Computed values

HfZrO4 (space group Pc), Ga on Hf's site next to N on O's site, polar orthorhombic phase, Hf and Zr in alternate (001) planes, charge -1, spin 1/2, on the O site with 2 Hf and 1 Zr at a mean 2.11 Å, about C1 symmetry, nucleus: O with 2 Zr at 2.05 to 2.15 Å and 1 Hf at 2.13 Å, 2.86 Å from the atom with the most spin
functional: HSE06
remark: this charge is never the stable one
isotropic ¹⁷O hyperfine constant A$_{iso}$: -8.40 MHz
¹⁷O anisotropic HFCC A$_{aniso}$ (A∥ = A$_{iso}$ + 2A_aniso): -3.60 MHz
¹⁷O quadrupole coupling constant: 1.84 MHz
asymmetry parameter η: 0.80
spin-up minus spin-down electron count in the atom's Voronoi cell: 0.020 electrons
net s-electron spin within the atom's projector augmented-wave sphere: 0.001 electrons

monoclinic ZrO$_{2}$ (space group P2$_{1}$/c, no. 14), Zr-site Pd ($\mathrm{Pd_{Zr}}$), charge -1, spin 1/2, about C1 symmetry, nucleus: O with 1 Pd at 1.97 Å and 2 Zr at 2.06 to 2.09 Å, 1.97 Å from the atom with the most spin
functional: PBEsol on HSE06 geometries
isotropic ¹⁷O hyperfine constant A$_{iso}$: -8.04 MHz
¹⁷O anisotropic HFCC A$_{aniso}$ (A∥ = A$_{iso}$ + 2A_aniso): -4.33 MHz
¹⁷O quadrupole coupling constant: -6.20 MHz
spin-up minus spin-down electron count in the atom's Voronoi cell: 0.024 electrons

ferroelectric orthorhombic HfO$_{2}$, Hf-site Zr ($\mathrm{Zr_{Hf}}$), charge -1, spin 1/2, about C1 symmetry, nucleus: O with 3 Hf at 2.03 to 2.16 Å, 3.54 Å from the atom with the most spin
functional: DD-PBE0 on HSE06 geometries
remark: the electron may be partly the host's own
isotropic ¹⁷O hyperfine constant A$_{iso}$: -21.7 MHz
¹⁷O anisotropic HFCC A$_{aniso}$ (A∥ = A$_{iso}$ + 2A_aniso): -3.81 MHz
¹⁷O quadrupole coupling constant: 1.81 MHz
spin-up minus spin-down electron count in the atom's Voronoi cell: 0.055 electrons

alpha-quartz SiO$_{2}$, Cu–Ge defect pair ($\mathrm{Cu_{i}}$–$\mathrm{Ge_{Si}}$), charge +2, spin 1/2, about C1 symmetry, nucleus: O with 2 Si at 1.68 to 1.69 Å and 1 Cu at 1.90 Å, 1.9 Å from the atom with the most spin
functional: PBEsol on HSE06 geometries
isotropic ¹⁷O hyperfine constant A$_{iso}$: -23.9 MHz
¹⁷O anisotropic HFCC A$_{aniso}$ (A∥ = A$_{iso}$ + 2A_aniso): -12.8 MHz
¹⁷O quadrupole coupling constant: 5.48 MHz
spin-up minus spin-down electron count in the atom's Voronoi cell: 0.072 electrons